Calculated properties

the gas-phase oxidative addition of CH$_{3}$CH$_{2}$I to RuH$_{2}$(PF$_{3}$)$_{3}$ to form RuH$_{2}$(C$_{2}$H$_{5}$)I(PF$_{3}$)$_{3}$ was studied in transition-state theory with Eckart tunneling on PBE0-D3(BJ)//ωB97X-D3(BJ) (remark: the same calculation in ωB97M-V missed its lab check on rates; may be far slower at low pressure; backside and radical paths weren't searched), where its log10 of the rate constant in cm³ molecule⁻¹ s⁻¹ (100 °C, high-pressure limit) equals -25.6, its log10 of the rate constant in cm³ molecule⁻¹ s⁻¹ (200 °C, high-pressure limit) equals -23.6, its log10 of the rate constant in cm³ molecule⁻¹ s⁻¹ (300 °C, high-pressure limit) equals -22.3 and its log10 of the rate constant in cm³ molecule⁻¹ s⁻¹ (400 °C, high-pressure limit) equals -21.4.

Within r2SCAN+rVV10 on rescaled r2SCAN geometries, sulfur at an interstitial site (S$_\text{i}$) in WN (Pm$\bar{3}$m) (S on the N site with the host atom pushed off it, p(H$_{2}$S) = p(H$_{2}$) = 1 bar, assuming no compound formation) (remark: not checked against measurements; the lowest interstitial has a host atom off its site, which may take a high barrier to reach; in the undisturbed crystal it would dissolve less, bind to vacancies more strongly and perhaps move faster) is found to have a log10 of the solubility in S atoms per host atom (100 °C) of -40.6, a log10 of the solubility in S atoms per host atom (400 °C) of -23.6 and a log10 of the solubility in S atoms per host atom (800 °C) of -15.6.

Manganese replacing zirconium (Mn$_\text{Zr}$) in monoclinic ZrO$_{2}$ (charge +2, spin 1/2, about C1 symmetry, nucleus: O with 1 Mn at 1.87 Å and 2 Zr at 2.10 Å, 1.87 Å from the atom with the most spin) was studied in r2SCAN on HSE06 geometries (remark: the ground state is unsure; may be spin-contaminated), where its quadrupole coupling eQVzz/h of ¹⁷O equals -4.02 MHz and its net spin on the atom (in its Voronoi cell) equals -0.003 electrons.

Within r2SCAN on HSE06 geometries, molybdenum replacing germanium (Mo$_\text{Ge}$) in rutile GeO$_{2}$ (P4$_{2}$/mnm) (charge +1, spin 1/2, about D2h symmetry, nucleus: Ge with 6 O at 1.85 to 1.92 Å, 2.94 Å from the atom with the most spin, mean of 2 alike) (remark: the sign means little, as η is near 1) is found to have a quadrupole coupling eQVzz/h of ⁷³Ge of -16.3 MHz.

the reaction Rh(acac)(cod)* → Rh(cyclo[CH2CH2CHCHCH2CHCHCH])(acac)* + H* on Rh(111) precovered with 4.5 C2H5 per nm² (1.57 nm² cell, acac: acetylacetonate, cod: 1,5-cyclooctadiene) was studied in harmonic transition-state theory on rev-vdW-DF2 (remark: this method missed its lab check on clean surfaces' barriers; may be too fast, as any rise to the separated fragments isn't counted), where its log10 of the forward rate constant in s⁻¹ (200 °C) equals 5.4, its log10 of the forward rate constant in s⁻¹ (300 °C) equals 6.6 and its log10 of the forward rate constant in s⁻¹ (400 °C) equals 7.6.

The removal of one surface atom as AuF(g) on initially bare Au(111), after adsorbing 13.7 F per nm² (0.87 nm² cell) was studied in r2SCAN+rVV10 (remark: not checked against measurements; a rebuilt layer, which a real surface needn't reach; an upper bound), where its removal energy (at the easiest site found, with any ligands taken from the surface) equals 3.40 eV.

the bimolecular gas-phase exchange WH$_{2}$Cl$_{3}$ + SiH$_{4}$ → WH$_{3}$Cl$_{2}$ + SiH$_{3}$Cl was studied in CCSD(T)//ωB97X-D3(BJ) (remark: not checked against measurements; a structure keeps a stray imaginary mode; strong spin-orbit coupling is left out; its basis overbinds saddles with such heavy atoms, so the barrier is probably too low), where its activation enthalpy at 298 K (from separated reactants, doublet path) equals 53.6 kJ/mol.

Within optB86b-vdW on r2SCAN geometries, scandium diffusion via vacancies in Ta$_{2}$N (P$\bar{3}$1m) (Ta-site substitutional–vacancy pair, vacancy also on the Ta site) (remark: the same calculation in r2SCAN missed its lab check) is found to have an activation energy of diffusion at a fixed vacancy concentration of 3.64 eV.

gaseous Se(OEt)2 (name: diethoxoselenium) was studied in binary-encounter-Bethe (BEB) theory on G0W0 levels//ωB97X-D3(BJ) (remark: not checked against measurements), where its total electron-impact ionization cross section at 70 eV equals 19.3 Å², its total electron-impact ionization cross section at 100 eV equals 18.9 Å², its total electron-impact ionization cross section at 200 eV equals 15.1 Å², its total electron-impact ionization cross section at 500 eV equals 8.91 Å² and its total electron-impact ionization cross section at 1000 eV equals 5.41 Å².

Within rev-vdW-DF2//r2SCAN+rVV10, the removal of one surface atom as GeCl(g) on Ge(111), with one Cl on each top Ge atom, after adsorbing 1.6 O per nm² (1.25 nm² cell) (remark: not checked against measurements; a rebuilt layer, which a real surface needn't reach; an upper bound) is found to have a removal energy (at the easiest site found, with any ligands taken from the surface) of 3.12 eV.

The etch step *CoCl + *Cl → CoCl2(g) (the Co is an adatom, and takes Cl from the terrace) on Co(0001) + 4.8 Cl nm⁻² (terrace) (surface area of 0.84 nm² per cell) was studied in rev-vdW-DF2//r2SCAN+rVV10 (remark: not checked against measurements), where its reaction energy (to the adsorbed products, before desorption) equals -0.14 eV and its reaction energy (to the adsorbed product in its lowest form found) equals -0.25 eV.

the gas-phase abstraction Ni(EtCp)2 + OH → Ni(cyclo[C(CH2CH2)CHCHCHCH])(EtCp) + H2O was studied in ωB97M-V on a saddle from the learned potential OrbMol-v2 (remark: not checked against measurements; DFT didn't confirm this saddle), where its transition-state electronic energy relative to the separated reactants (doublet path) equals 67.1 kJ/mol.